{"formula": "diamond cubic Si", "case": "substitutional B impurity (B_Si), chemical potentials referenced to the elemental phases", "xc": "DFT-HSE06", "remark": "not checked against measurements", "ΔH_f (E_F = E_VBM + E_g/2) [eV]": 0.76, "favoured charge state with the Fermi energy at the middle of the band gap [e]": -1, "formation energy E_f of the defect with charge -1 for a Fermi level at the top of the valence band [eV]": 1.33}
{"formula": "gaseous BCl3(NH3)", "case": "name: amminetrichloroboron", "xc": "binary-encounter-Bethe (BEB) theory on Hartree-Fock orbitals with an ωB97M-V threshold", "remark": "not checked against measurements", "total cross section for ionization by electron impact at 12 eV [Å²]": 0.245, "total cross section for ionization by electron impact at 15 eV [Å²]": 1.95, "total cross section for ionization by electron impact at 20 eV [Å²]": 5.19, "total cross section for ionization by electron impact at 30 eV [Å²]": 9.68, "total cross section for ionization by electron impact at 50 eV [Å²]": 13.4, "total cross section for ionization by electron impact at 70 eV [Å²]": 14.1}
{"formula": "wet-etch step in which H3PO4 in water breaks the Ge-Cl bond of Ge(OH)3-Cl", "case": "associative attack at 1 molar etchant, with 3 more water molecules included explicitly", "xc": "r2SCAN-D4/SMD//B3LYP-D4", "remark": "this method missed its lab check", "Gibbs free energy of the reactant complex relative to the separated reactants at 25 °C [kJ mol⁻¹]": 7.3, "relative Gibbs energy of TS1 (Ge-O formation, 25 °C, separated reactants taken as zero) [kJ mol⁻¹]": 20.4, "ΔG of the first intermediate (adduct) vs. separated reactants at 25 °C [kJ mol⁻¹]": -2.5, "ΔG of TS2 vs. separated reactants (H transfer, 25 °C) [kJ mol⁻¹]": 11.9, "Gibbs free energy of the second intermediate (adduct) relative to the separated reactants at 25 °C [kJ mol⁻¹]": 8.9, "relative Gibbs energy of TS3 (Ge-Cl scission and H transfer, 25 °C, separated reactants = 0) [kJ mol⁻¹]": 10.2}
{"formula": "the gas-phase dissociative electron attachment e⁻ + SnClI → SnI + Cl⁻", "xc": "r2SCAN-D4//ωB97X-D3(BJ)", "remark": "not checked against measurements", "thermodynamic threshold energy at 0 K [eV]": 0.29}
{"formula": "aqueous equilibrium [GaCl4]⁻ + Cl⁻ ⇌ [GaCl5]²⁻", "xc": "PBE0-D3(BJ)/SMD//B3LYP-D4 with no outer waters", "remark": "the same calculation in ωB97M-V/SMD missed its lab check; the method's mean absolute error on like measurements is 8.8 log units", "binding constant expressed as log10 K at 25 °C": -7.7}
{"formula": "H-passivated 4H-SiC(0001) with one H atom per top-layer Si", "case": "reaction Si-H* + HfCl4 → Si-HfCl3* + HCl, 0.98 nm² supercell, gas pressure 10 Pa", "xc": "transition-state theory on ωB97M-V//r2SCAN+rVV10", "remark": "r2SCAN+rVV10 missed its lab check on sticking probabilities; on the hexagonally stacked one of this polytype's two terraces; with estimated vibrations", "log10(net TOF / s⁻¹) at 150 °C, without competing reactions": -30.9, "log10(net TOF / s⁻¹) at 250 °C, without competing reactions": -25.1, "log10(net TOF / s⁻¹) at 350 °C, without competing reactions": -21.1, "log10(net TOF / s⁻¹) at 450 °C, without competing reactions": -18.2}
{"formula": "alpha-quartz SiO2", "sg": "P3221", "case": "N on O's site next to N on O's site, charge +1, spin 1/2, about C1 symmetry, nucleus: N with 1 N at 1.38 Å and 2 Si at 1.85 to 1.86 Å, part of the defect, 1.38 Å from the atom with the most spin", "xc": "DFT-HSE06", "¹⁴N Fermi contact hyperfine constant [MHz]": 21.6, "dipolar hyperfine coupling T of ¹⁴N (A∥ = A_iso + 2T) [MHz]": 24.6, "¹⁴N quadrupole coupling constant e²qQ/h [MHz]": 3.90, "quadrupole asymmetry parameter": 0.32, "integrated spin magnetization in the atom's Voronoi volume [electrons]": 0.452, "net s-electron spin within the atom's projector augmented-wave sphere [electrons]": 0.013}
{"formula": "dangling bond on a Si atom with two Si-Ge bonds and one Si-O bond near the interface of a HfO2/SiO2 gate stack on Si0.75Ge0.25(001) pseudomorphically strained to Si", "case": "0.4 Å into the Si0.75Ge0.25 from interface 4, the lower (001) face of Si0.75Ge0.25 against SiO2, total charge 0, reaction: Si-H → bare Si + H on a nearby anion", "xc": "DFT-r2SCAN", "remark": "one path at one site in one model; the end is hardly a minimum; the products have a lower arrangement; only H's modes are counted, with one too many at the saddle; the same calculation in HSE06 missed its lab check", "zero-point energy correction to the forward activation energy, with hydrogen [eV]": -0.030, "ZPE(TS) − ZPE(initial state), D isotope [eV]": -0.021, "zero-point shift of the backward barrier, protium [eV]": -0.064, "ZPE correction to the reverse activation energy (D) [eV]": -0.045, "ZPE(final state) − ZPE(initial state), H isotope [eV]": 0.034, "zero-point energy correction to the reaction energy, with deuterium [eV]": 0.024}
{"formula": "W", "sg": "Im-3m", "case": "substitutional Zn on the W site at the 1/2⟨111⟩ screw dislocation, b = 1/2⟨111⟩, line direction ⟨111⟩, defect spacing of 8.2 Å along the line", "xc": "DFT-PBEsol", "d_NN(Zn) at the dislocation core [angstrom]": 2.65, "Löwdin Q(Zn), core site [e]": 1.08, "lowest-energy site to core center distance [angstrom]": 1.5, "excess Voronoi volume of the lowest-energy site, evaluated in the undecorated dislocation core [%]": 3.4}
{"formula": "HfO2 + 6.25 at.% Ce (cation basis), orthorhombic Pbca, antipolar", "case": "in-plane lattice fixed to the polar phase's (111) plane at -3% biaxial strain, most stable orientation of this phase, one Hf30Ce2O64 special quasirandom structure", "xc": "DFT (LDA)", "remark": "not checked against measurements", "theoretical VBM–CBM gap (counting any defect levels) [eV]": 2.44}
{"formula": "aqueous conversion of [Ni(C6H4O2)(H2O)4] (octahedral, triplet, ligand bound by 2 phenolic O) to [Ni(C6H5O2)(OH)(H2O)4] (octahedral, triplet, ligand bound by 1 phenolic O, protonated at phenolic O)", "case": "balanced by liquid water; ligand, in any protonation state: catecholate", "xc": "ωB97M-V/SMD//B3LYP-D4 with no outer waters", "remark": "not checked against measurements; a structure keeps a stray imaginary mode", "standard-state Gibbs free energy change (25 °C) [kJ mol⁻¹]": 32.0}
{"formula": "zinc blende AlN with Mg on 4.17% of the cation sites and Zr on 4.17% of the cation sites", "case": "stress-free, one quasi-random Al44Mg2Zr2N48 cell", "xc": "r2SCAN+rVV10", "effective coordination number (ECN) of N": 3.9, "mean bond length at N sites [angstrom]": 1.903}
{"formula": "the gas-phase reaction Zn(C2H5)Cl → ZnCl + C2H5", "xc": "ωB97M(2)//PBE0-D3(BJ)", "remark": "not checked against measurements", "heat of reaction, ΔH, at 298 K [kJ mol⁻¹]": 294.6}
{"formula": "monoclinic HfO2", "sg": "P21/c", "case": "defect pair of a C-on-O substitution and an O vacancy (C_O–V_O), charge -1, spin 1/2, on the O site with 4 Hf at a mean 2.20 Å and the O site with 3 Hf at a mean 2.08 Å, about C1 symmetry, nucleus: Hf with 7 O at 2.05 to 2.26 Å, 3.37 Å from the atom with the most spin", "xc": "PBEsol on HSE06 geometries", "integrated spin magnetization in the atom's Voronoi volume [electrons]": 0.007}
{"formula": "wz-AlN:Sc (41.7 at.% of cations) with Sc in unbroken [0001] columns", "case": "stress-free conditions, Al28Sc20N48 computational cell, concerted polarization reversal of the whole cell via the layered hexagonal geometry", "xc": "DFT-PBEsol", "remark": "the same calculation in r2SCAN+rVV10 missed its lab check; real films switch at far lower fields", "ideal coercive field from the steepest point of the switching energy profile, forward [MV/cm]": 7.2, "homogeneous-switching coercive field from the path's steepest slope, backward [MV/cm]": 7.2}
{"formula": "amorphous mixed oxide of indium, gallium and zinc in the atomic proportions 4:1:1", "case": "O atom (bonded to 3 In and 1 Zn at 2.00 to 2.32 Å), melt-quench model no. 4, without defects", "xc": "r2SCAN with semicore states", "remark": "such values missed their lab check; a learned potential made the glass", "¹⁷O NMR quadrupolar coupling parameter C_Q [MHz]": -2.74}
{"formula": "a Ga vacancy near the interface of Al2O3 on GaN(0001)", "case": "1.6 Å into the GaN from interface 2, the N face, (000-1), of GaN against Al2O3, at a site bonded to 4 N", "xc": "DFT-HSE06", "remark": "one site in one model; the defect moves or rebonds away from this site; not converged with the cell's size; this method missed its lab check; includes rebonding", "vertical trap level above E_V of GaN, charge state +4 → +3 [eV]": 1.16, "E_relax after vertical transition (+4 → +3) [eV]": 0.72, "vertical trap level above E_V of GaN, charge state +3 → +4 [eV]": -0.47, "E_relax after vertical transition (+3 → +4) [eV]": 0.91, "total mass-weighted displacement, +4/+3 [amu^½ Å]": 6.0}
{"formula": "(10-10) face of AlN whose topmost Al atoms each carry one NH2 and whose topmost N atoms each carry one H", "case": "band of the rock of CH3 bonded to N (mixed with the rock of CH3 bonded to C; skeletal bend at N bonded to two C and Hf; the 3rd highest in wavenumber of 3 such; one mode per cell) at the reacting site after the step N-H* + Hf(NEtMe)4 → N-Hf(NEtMe)3* + HNEtMe, slab model with a cell area of 0.9 nm²", "xc": "rev-vdW-DF2", "remark": "the product may have lower forms", "wave number (harmonic) [cm-1]": 545}
{"formula": "the reaction MoH2* + H* → MoH* + H2* on Mo/N-terminated β-Mo2N(001)", "xc": "harmonic transition-state theory on RPBE//rev-vdW-DF2", "log10 of the site-normalized forward rate constant in s⁻¹ at unit coverages, 200 °C": 3.2, "log10 of the site-normalized forward rate constant in s⁻¹ at unit coverages, 300 °C": 5.0, "log10 of the site-normalized forward rate constant in s⁻¹ at unit coverages, 400 °C": 6.3, "log10 of the backward rate constant in site⁻¹ s⁻¹ at 300 °C and unit coverages": 12.8}
{"formula": "MoO2Cl2 surface species on a Mo5Si3(110) slab with silicon termination", "xc": "detailed balance with unit sticking on rev-vdW-DF2", "remark": "this method missed its lab check on binding energies", "log10(k_des/s⁻¹) at 200 °C": -8.5, "log10(k_des/s⁻¹) at 300 °C": -3.7, "log10(k_des/s⁻¹) at 400 °C": -0.4}
{"formula": "Pca2_1 Hf0.5Zr0.5O2 (011) slab in vacuum (8 cation layers)", "case": "polar direction c, Hf/Zr/Hf/Zr plane sequence, per 37 Å² cell the positive face gains 1 F⁻ and the negative face an equal number of H⁺", "xc": "one-shot HSE06 on r2SCAN+rVV10 orbitals and geometries", "remark": "not checked against measurements; rough, as the bare film leaves this phase", "reaction energy relative to the bare film per pair of charges added to the surfaces, with uptake of HF (negative if favorable) [eV]": -1.373}
{"formula": "F2 on F-terminated wurtzite ZnO(10-10), 11.9 F per nm²", "case": "not dissociated, surface concentration 0.75E14 cm-2", "xc": "r2SCAN+rVV10", "remark": "the surface is metastable, as it has a lower form; at best metastable, as a reacted form is lower in r2SCAN+rVV10", "energy cost of deforming the surface to its adsorbed geometry [eV]": 0.02, "distortion energy of the adsorbate, E_dist,ads [eV]": 0.00, "adsorbate-surface interaction energy E_int at the adsorbed geometry [eV]": -0.31, "nonlocal correlation contribution to the adsorption energy (dispersion) [eV]": -0.13, "ΔZPE of adsorption [eV]": 0.02, "highest harmonic vibrational frequency of the adsorbate [cm-1]": 953}
{"formula": "W2C", "sg": "P-31m", "case": "Ru interstitial (Ru_i)", "xc": "optB86b-vdW on r2SCAN geometries", "remark": "not checked against measurements", "E_sol(Ru) vs. bulk Ru [eV]": 4.83}
{"formula": "gaseous TeH(SH)⁻", "case": "doublet, anion of: hydrido(sulfanyl)tellurium", "xc": "ωB97X-D3(BJ)", "Hirshfeld atomic charge of Te [e]": -0.44, "Hirshfeld charge on the terminal H atom bonded to the central Te [e]": -0.04, "q_Hirshfeld(SH) [e]": -0.52, "Te Hirshfeld spin population": 0.57, "Hirshfeld spin population on the terminal H atom bonded to the central Te": 0.01, "Hirshfeld spin population on the sulfanyl ligand": 0.42}